First-principles data

With LDA, we obtain for rutile-type TiO₂ ((100) film strained 50% of the way to the lattice of WO2, space group Pnnm, the ideal rutile cell's axes) (remark: the same calculation in r2SCAN+rVV10 missed its lab check; r2SCAN+rVV10 missed a lab check of how strain shifts anatase's soft mode; undoped rutile TiO2 comes out much too soft) a soft-mode frequency along the a axis of 146 cm-1, a soft-mode frequency along the b axis of 120 cm-1, an ω_soft (E ∥ c) of 156 cm-1, a soft-mode share of the a-axis lattice permittivity of 0.96, a Δε_soft/ε_ion along b of 0.98 and a fraction of the c-axis ionic permittivity due to the soft mode of 1.
Calculations on a freestanding (001)-oriented tetragonal ZrO₂ (P42/nmc) thin film with a thickness of 2 cation layers (indexed on a 3.6 × 3.6 × 5.2 Å cell, with 2 H2O taken up on each face per 26 Å² cell) with PBEsol on r2SCAN+rVV10 geometries (remark: the same calculation in r2SCAN+rVV10 missed its lab check; the film left that phase as it relaxed, and what it became depends on the search) yield a [E(slab + n H₂O) − E(bare slab) − n E(H₂O)]/n of -1.219 eV.
With RPBE//rev-vdW-DF2, we obtain for the reaction iPr-dad* → CH3CH(CH3)NCHCHNC(CH3)CH3* + H* on Al/Co-terminated CoAl(110) (iPr-dad: 1,4-diisopropyl-1,4-diazabutadiene) an ETS − EIS, with the adsorbed reactant as initial state of 0.81 eV and an energy of the activated complex relative to the reactant in the gas phase of -0.10 eV.
Calculations on cubic Ir [Fm-3m] (in biaxial tension in (111), equal strains in the plane, free along its normal) with RPBE yield a true stress averaged over the two in-plane directions at ε_biax = 0.8% of 5.64 GPa, a true stress averaged over the two in-plane directions at ε_biax = 2% of 13.0 GPa, a true stress averaged over the two in-plane directions at ε_biax = 4% of 22.9 GPa and a true stress averaged over the two in-plane directions at ε_biax = 6% of 30.1 GPa.
Calculations on the gas-phase reaction GaH2Me → GaH + CH4 with PBE0-D3(BJ) yield a size of the imaginary frequency along the reaction coordinate at the transition state of 1244 cm-1, a dTS(Ga-H), breaking bond of 1.531 Å, a dTS(Ga-C), breaking bond of 2.307 Å and an internuclear distance of the partially formed C-H bond in the activated complex of 1.784 Å.
With transition-state theory on ωB97M-V//PBE0-D3(BJ), we obtain for the gas-phase reaction AlH2Ph → AlH + C6H6 (remark: not checked against measurements) a decadic logarithm of k∞ in s⁻¹ at a temperature of 200 °C of -19.8, a decadic logarithm of k∞ in s⁻¹ at a temperature of 300 °C of -13.9 and a decadic logarithm of k∞ in s⁻¹ at a temperature of 400 °C of -9.8.
With r2SCAN, we obtain for mode I cleavage on (211) in cubic AlNi [Pm-3m] (cut between atomic planes 1.17 Å apart, with Ni and Al outermost on both sides) a decohesion energy without relaxation at a separation of 1.4 Å beyond the equilibrium interplanar spacing of 3.153 J/m^2, a decohesion energy without relaxation at a separation of 1.9 Å beyond the equilibrium interplanar spacing of 3.819 J/m^2, a decohesion energy without relaxation at a separation of 2.6 Å beyond the equilibrium interplanar spacing of 4.300 J/m^2, a decohesion energy without relaxation at a separation of 3.6 Å beyond the equilibrium interplanar spacing of 4.554 J/m^2 and a decohesion energy for complete rigid separation of 4.643 J/m^2.
With r2SCAN, we obtain for a free-standing 3.05 nm thick (110) film of Nb [Im-3m] (13 atomic layers, 300 K, current along [1-1-1]) (remark: not checked against measurements) a ballistic conductance per unit width of 58.3 G₀/nm, an area-normalized ballistic conductance of 1.48 ×10¹⁵ S/m², a Sharvin conductance per unit area relative to the bulk value of 0.801 and a conductivity normalised by its bulk value at the same constant τ of 0.666.
With PBE0-D3(BJ)//ωB97X-D3(BJ), we obtain for the reactant complex of the gas-phase ligand exchange Al(CH3CH(CH3)O)(CH3)2 + BH3 → AlH(CH3)2 + BH2OCH(CH3)2 (singlet) (remark: not checked against measurements) a relative enthalpy at 298 K (vs. separated reactants) of -141.7 kJ/mol.
With r2SCAN, we obtain for interstitial O in amorphous InGaZnO4 (charge -2, as an oxide ion, with O bonded to Zn at 1.95 Å, Zn at 1.99 Å, Ga at 2.01 Å, In at 2.43 Å) (remark: a learned potential made the glass) a largest harmonic vibrational wavenumber with only the defect atoms free to move of 548 cm-1 and a Bader effective charge of that O of -1.31 e.
With PBE0-D3(BJ) on r2SCAN+rVV10 geometries, we obtain for the reaction Si-CH3 + H2 → Si-H + CH4 of one molecule with one Si-CH3 bond in hydrogenated a-SiCN containing 39 atom % H (Si₃₆N₂₂C₂₈H₅₄ supercell) (at one 1.87 Å bond picked as typical, with the attacked Si bonded to 1 H and 3 C, and the leaving C to 3 H and 1 Si at angles of 105°, 113° and 114° to the bond) (remark: the glass is a bond-switching model) a calculated supercell bandgap at the Γ point prior to insertion of the molecule of 5.46 eV, a calculated cell bandgap at the Γ point with the molecule adjacent, prior to reaction of 5.49 eV, a calculated Eg (Γ point, TS) of 5.45 eV and a calculated HOMO–LUMO gap of the product cell at Γ of 5.46 eV.
Calculations on interstitial H in GaP (in the lowest form on its migration path) with HSE06 (remark: not checked against measurements) yield a lowest principal value of the force dipole tensor at defect charge q = +1, Fermi level at the top of the valence band (positive when it dilates the crystal) of 4.9 eV, a middle of the three eigenvalues of the elastic dipole P, charge state q = +1, Fermi level pinned at the VBM, P > 0 for expansion of 4.9 eV and a highest principal component of the elastic dipole tensor, P_max (charge state +1, Fermi level at the valence band maximum, positive for expansion of the host) of 9.7 eV.
Calculations on a surface O atom (bonded to 3 Ti, and to Ga of the adsorbate; level with the adsorbate-free surface's top heavy atom) beside intact adsorbed GaMe3 on TiN(111) with a complete O monolayer at the would-be N positions and 1/3 ML of H bound to O (coverage 1.08 per nm²) with PBEsol ΔSCF on r2SCAN+rVV10 geometries (remark: its lab check passed, but had no case like this; an idealized termination) yield an O 1s binding energy (referenced to the Fermi level, calibrated to one measured line) of 530.69 eV.
With PBEsol on HSE06 geometries, we obtain for interstitial Ti in Si (charge +1, spin 3/2, about Td symmetry, nucleus: Ti with 10 Si at 2.47 to 2.77 Å, part of the defect and with the most spin) (remark: transition-metal guests' couplings missed their lab check; the orbital term is left out, and may be large) an anisotropic HFCC b(⁴⁷Ti) in A∥ = A_iso + 2b of 0.00 MHz.
Calculations on an O atom (bonded to 4 Zn; 3.99 Å from the defect) at interstitial H (charge +1; as a hydroxyl; nearest metals Zn at 2.5 Å, Zn at 2.5 Å, Zn at 2.5 Å, Zn at 2.9 Å and Ga at 2.9 Å) in amorphous ternary oxide containing gallium and zinc in a mole ratio of 1 to 2 with r2SCAN (remark: such values missed their lab check; a learned potential made the glass) yield a NQCC C_Q for ¹⁷O of 2.72 MHz and a ηQ of 0.34.
With r2SCAN + harmonic transition-state theory, we obtain for an O vacancy near the interface of amorphous ZrO2 on amorphous SiO2 (1.2 Å into the amorphous ZrO2 from interface 1, total charge +1, reaction: H in the O vacancy → the vacancy + H on a nearby anion) (remark: one path at one site in one model; an end point may not be fully relaxed; may include a change elsewhere in the stack; more than one step, with one saddle converged; the path dips below its start; only H's modes are counted; no tunnelling; not checked against measurements) a kf,H/kf,D at 125 °C of 1.7 and a kf,H/kf,D at 400 °C of 1.5.
With r2SCAN+rVV10, we obtain for a free-standing (011) film of 8 cation layers cut from polar orthorhombic (Pca21) HfO2 (polar axis c, at +3% biaxial strain, bare, faces named by its polarization as cut) (remark: this method missed its lab check; the film left that phase as it relaxed, and what it became depends on the search) an expansion (+) or contraction (−) of the 7–8 cation layer spacing relative to bulk (numbering starts at the face the polarization points toward) of -40.5 %.
Calculations on a Si dangling bond with three C back bonds near the interface of SiO₂ on 4H-SiC{0001} polar faces (0.8 Å into the 4H-SiC from interface 1, the Si face, (0001), of 4H-SiC against SiO2, total charge 0, reaction: Si-H + NH3 → Si-NH2 + H2) with r2SCAN + harmonic transition-state theory (remark: one path at one site in one model; the bonds that change differ from those named; a higher saddle may be missing; only H's modes are counted, with one too many at the saddle; no tunnelling; not checked against measurements) yield a kf,H/kf,D at 125 °C of 0.9, a kf,H/kf,D at 400 °C of 1.0, a kr,H/kr,D at 125 °C of 0.3 and a kr,H/kr,D at 400 °C of 0.7.
Calculations on a single Ir adatom on Co(10-10) with RPBE yield a nearest Co neighbor distance at the minimum-energy binding site of 2.41 Å, a vertical adatom height in the most favourable adsorption site, referenced to the clean surface's outermost atom of 1.38 Å, a Bader charge at the most stable site of -0.52 e and an absolute Hirshfeld spin moment of the adatom at its most stable site of 1.38 μ_B.
Calculations on one Sn dopant at a first-layer Mo lattice site of the Mo(100) slab with BEEF-vdW on rescaled rev-vdW-DF2 geometries (remark: the same calculation in rev-vdW-DF2 missed its lab check on pure metals) yield a substitutional defect formation energy with chemical potentials from solid α-Sn and solid Mo of -1.88 eV and a segregation energy relative to the equivalent site 4.6 Å below the surface (negative if this site is favored) of -2.96 eV.
Calculations on the transformation of H₂O plus Si(SiH₃)(OSiH₃)₃ into SiH₃(OH) plus Si(OH)(SiH₃)(OSiH₃)₂ under aqueous conditions (undissociated molecules at 1 mol/L in pure water, no explicit solvent) with ωB97M-V/SMD//B3LYP-D4 (remark: checked against only a few measurements) yield a Gibbs free energy change for the reaction at 25 °C of 8.2 kJ/mol and an electronic reaction energy ΔE of 21.7 kJ/mol.
Calculations on a surface O atom (bonded to Si, and to Ge of the adsorbate; 0.4 Å below the adsorbate-free surface's top heavy atom) beside the adsorbed product of the step Ge-O-H* + HfCl4 → Ge-O-HfCl3* + HCl (earlier: GeCl4 binds at O-H and loses Cl as HCl, then H2O replaces the grafted group's Cl with OH, releasing HCl (three times)) on (101) surface of α-cristobalite SiO₂ with a single-silanol density of 4.9 nm⁻² (coverage 0.61 per nm²) with r2SCAN+rVV10 (remark: the product may have lower forms) yield a d(O–Si) of 1.62 Å and a surface–adsorbate O–Ge bond length of 1.78 Å.
Calculations on the reaction OH* + pyrrole → NC4H4* + H2O on non-crystalline Al₂O₃ with 7.2 surface OH groups per square nanometer (1.11 nm² cell, gas at 10 Pa) with transition-state theory on rev-vdW-DF2//r2SCAN+rVV10 (remark: this method missed its lab check on sticking probabilities; one patch of a glass that a learned potential made; other bonds change too; the slab has a lower form) yield a log10(k_rev/s⁻¹) at 250 °C of 12.4 and a log10 of the reaction probability per surface collision at 250 °C of -11.0.
With transition-state theory on r2SCAN+rVV10, we obtain for W adatom (single) on W(110), top layer W_3Si in composition (remark: not checked against measurements; the added element's arrangement is assumed) a Γ_hop per path in the easiest direction at 25 °C of 1.7e-12 s⁻¹, a Γ_hop per path in the easiest direction at 100 °C of 1.3e-07 s⁻¹, a Γ_hop per path in the easiest direction at 250 °C of 0.049 s⁻¹ and a Γ_hop per path in the easiest direction at 400 °C of 60 s⁻¹.